Mn_Al substitutional defect at the coincidence-site interface of Al3Sc(111) and Ta-terminated WC-structured TaN(0001), substituting for Al 3.6 Å from the interface plane, one solute atom per 0.87 nm², matched at 1:4 surface cells, rotated by 0°, TaN strained by -1.6% and -1.6% | r2SCAN (remark: not checked against measurements; an idealized interface, with no sites tried inside the TaN) | E_seg vs. substitutional solute in bulk Al3Sc (E_seg < 0: segregation favored): 0.29 eV
regular Si-Si bond site in the near-interface region of SiO2 on (001)-oriented Si0.75Ge0.25 pseudomorphically strained to Si, 1.5 Å into the Si0.75Ge0.25 from interface 1, total charge 0, reaction: Si-Si + H2O → Si-OH + H-Si | HISS (remark: one path at one site in one model; not checked against measurements) | energy of the initial state with respect to the neutral site plus free H2O: -0.08 eV | final-state energy relative to the isolated neutral site and gas-phase H2O: -0.05 eV